Within transition-state theory on optB88-vdW//r²SCAN+rVV10 (no better than guessing on published processes), the initial uptake of tetrakis(dimethylamido)hafnium after the inhibitor trimethoxy(propyl)silane (100 Pa; a full layer wherever it stays) on bare platinum(111) versus amorphous HfO2, OH coverage 6.7 nm⁻² (10 Pa precursor partial pressure) (remark: r2SCAN+rVV10 missed its lab check on sticking probabilities; first steps on ideal surfaces, not a film's selectivity; one patch of a glass that a learned potential made; the limits are for a further step that takes 1 s or no time; this approach missed its lab check on selectivity; uptake on Pt(111) is rough) is found to have a minimum log10 ratio of the uptake rate on Pt(111) to that on HfO2 at 150 °C of 8.4 and a maximum log10 ratio of uptake rates, Pt(111) over HfO2, at 150 °C (upper bound) of 18.7.